Calculated properties

compound  space group  system  theory  remark  result
monoclinic ZrO2  P2_1/c  O-site vacancy paired with C incorporated on the O sublattice, charge +1, spin 1/2, on the O site with 4 Zr at a mean 2.21 Å and the O site with 3 Zr at a mean 2.09 Å, about C1 symmetry, nucleus: O with 4 Zr at 2.14 to 2.34 Å, 2.67 Å from the atom with the most spin  DD-PBE0 on HSE06 geometries  this charge is never the stable one  Fermi contact hyperfine coupling a_iso of ¹⁷O -26.4 MHz; ¹⁷O dipolar hyperfine coupling T (A∥ = a_iso + 2T) -10.0 MHz; ¹⁷O nuclear quadrupole coupling e²Qq/h -0.96 MHz; site spin magnetisation (Voronoi-cell integration) 0.064 electrons
otherwise clean GaAs(111)A-2×2  -  reaction H* + H* → H2(g) (recombinative desorption) at two bonded surface atoms (Ga-H and As-H), slab model with a 1.66 nm² lateral cell  RPBE//r2SCAN+rVV10  not checked against measurements  reaction energy to the separated products -0.45 eV; ΔEr to the adsorbed product state, prior to desorption -0.41 eV; desorption energy of the volatile product -0.04 eV
AlN with 41.7% cation-site Gd doping in the layered-hexagonal (h-BN-type) phase, layers held planar  -  stress-free, Al28Gd20N48 SQS supercell, one configuration  LDA  not checked against measurements  a-axis length 3.583 Å; c lattice parameter 4.634 Å
O vacancy near the Si(001)/SiO2 boundary (model no. 2)  -  1.4 Å into the amorphous SiO2 from interface 1, total charge 0, reaction: Si-Si + H2O → Si-OH + H-Si  HISS + transition-state theory with a kT/h prefactor  one path at one site in one model; the reactants have a lower arrangement; not checked against measurements  log10 of the forward rate constant (s⁻¹) from the ZPE-corrected barrier at 125 °C -2.7; log10 of the forward rate constant (s⁻¹) from the ZPE-corrected barrier at 400 °C 3.9
electron ionization of gaseous S(OH)2 with neutral loss of S(OH) to leave OH⁺ and 2 free electrons  -  -  PBE0-D3(BJ)//ωB97X-D3(BJ)  not checked against measurements  thermodynamic threshold energy at 0 K 16.03 eV
4H-SiC  P63mc  interstitial Pt, net spin 1 μB at charge -1 and 0 μB at charge -2  r²SCAN  such energies were too low in their lab check  E_abs for electron photoemission to the conduction band from q = -2 (vertical) 0.51 eV; vertical emission energy for radiative hole capture at charge state -2 2.09 eV
Si(111)-H surface (one H on each top Si atom) at an adsorbed HF coverage of 2.6 per nm²  -  removal of one surface atom as SiF3(g), periodic surface cell, 1.15 nm² in area  r2SCAN+rVV10  not checked against measurements; a rebuilt layer, which a real surface needn't reach; an upper bound  removal energy of the most easily removed site found, with surface species providing any ligands 3.08 eV
bare NiSi(010), in the setting Pnma, whose b is the shortest axis  -  Cl atom (bonded to Ta, and to Si of the surface) of intact adsorbed TaCl5, coverage 0.89 per nm²  PBEsol ΔSCF on r2SCAN+rVV10 geometries  not checked against measurements; the thin slab distorts; the surface is metastable, as it has a lower form; at best metastable, as a reacted form is lower  chemical shift ΔEb of the Cl 2p3/2 photoelectron line against TaCl5 vapour (Cl on Ta, 2.32 Å from its non-hydrogen neighbour) once the substrate's work function before adsorption is added -1.41 eV
the aqueous equilibrium [Ga(H2O)6]³⁺ + CO3²⁻ ⇌ [Ga(HCO3)(OH)(H2O)4]⁺ + H2O  -  ligand, in any protonation state: carbonate  r2SCAN-D4/SMD//B3LYP-D4 with no outer waters  the same calculation in ωB97M-V/SMD missed its lab check; the method's mean absolute error on like measurements is 8.8 log units  log₁₀ K_bind (25 °C) 32.0
F-covered Nb(110) (0.8 F atoms per nm² on the terrace)  -  etch step *NbF4 + *F → NbF5(g) (the Nb is an adatom, and takes F from the terrace), periodic surface cell, 1.23 nm² in area  RPBE//r2SCAN+rVV10  not checked against measurements; its electronic state is in doubt; other bonds change too  desorption energy of the gaseous product relative to its most stable adsorbed state found 1.16 eV
bare W(110) surface  -  reacted AlMe2Cl (split into C2H6Al (on W) and Cl (on W)), surface concentration Γ = 0.88 nm⁻²  r2SCAN on r2SCAN+rVV10 geometries  other products may be lower  work function Φ of the adsorbate/substrate system 4.49 eV
glassy InGaZnO4  -  O atom (bonded to 2 In and 1 Zn; to 3 In and 1 Zn without the defect; 3.85 Å from the defect) at an O vacancy holding one H (charge -1; as H on metal; the missing O was bonded to 1 In, 1 Ga and 1 Zn; nearest metals Ga at 1.4 Å, In at 1.7 Å, Zn at 2.2 Å, Zn at 3.3 Å and In at 3.5 Å)  HSE06 on r2SCAN geometries  such values missed their lab check; a learned potential made the glass; metals trap two of the electrons, and in HSE06 such forms are almost never as stable as charge +1  ¹⁷O quadrupolar coupling constant C_Q 4.31 MHz